ordered In<sub>0.6</sub>Al<sub>0.4</sub>P<sub>0.4</sub>Sb<sub>0.6</sub> (R3m), at the lattice parameters of Ga<sub>3</sub>Al<sub>2</sub>P<sub>2</sub>Sb<sub>3</sub> | DFT-r2SCAN | density of states N(E) averaged over approximately E<sub>F</sub> ± 0.2 eV 0.093 states/eV per atom
4H-elemental silver (P6<sub>3</sub>/mmc), (0001)-plane biaxial strain: -2% | DFT-r2SCAN | density of states N(E) averaged over approximately E<sub>F</sub> ± 0.2 eV 0.263 states/eV per atom | Fermi velocity averaged over the Fermi surface 14.39 10⁵ m/s | mean in-plane stress σ<sub>∥</sub> (positive = tensile) -4.024 GPa
InIr<sub>2</sub>Y<sub>2</sub> (Immm), (100)-plane biaxial strain: +1.5% | MS-PBEl | density of states N(E) averaged over approximately E<sub>F</sub> ± 0.2 eV 0.699 states/eV per atom | strain energy E<sub>s</sub> 4.529 meV per atom | mean in-plane stress σ<sub>∥</sub> (positive = tensile) 2.175 GPa
AgInPdSc (I-4m2), at the lattice parameters of ScIrPdIn | DFT-PBEsol | density of states N(E) averaged over approximately E<sub>F</sub> ± 0.2 eV 0.481 states/eV per atom | Fermi velocity averaged over the Fermi surface 4.640 10⁵ m/s
V<sub>5</sub>Zn (Cmmm) | DFT-PBEsol | density of states N(E) averaged over approximately E<sub>F</sub> ± 0.2 eV 1.139 states/eV per atom | shear modulus (VRH average) 54.76 GPa | VRH Young's modulus 149.2 GPa | Poisson's ratio from the Hill-averaged bulk and shear moduli 0.362 | polycrystalline longitudinal sound velocity 6.093 km/s | transverse sound velocity v<sub>t</sub> of the polycrystalline aggregate 2.834 km/s
AuRbS (P-6m2) | DFT-PBEsol | density of states N(E) averaged over approximately E<sub>F</sub> ± 0.2 eV 0.064 states/eV per atom | c<sub>11</sub> 79.27 GPa | c<sub>12</sub> 82.62 GPa | c<sub>13</sub> 15.04 GPa | c<sub>33</sub> 48.56 GPa | c<sub>44</sub> 15.24 GPa
CoMo<sub>3</sub> (Immm), +1% strain along the [001] axis, no transverse cell relaxation | DFT (LDA) | density of states N(E) averaged over approximately E<sub>F</sub> ± 0.2 eV 1.250 states/eV per atom | Fermi velocity averaged over the Fermi surface 2.971 10⁵ m/s | spin polarisation in the vicinity of the Fermi level -19.71 % | maximum site-projected spin moment 0.967 Bohr magnetons
TaN (P-62m) | optB88-vdW | density of states N(E) averaged over approximately E<sub>F</sub> ± 0.2 eV 0.096 states/eV per atom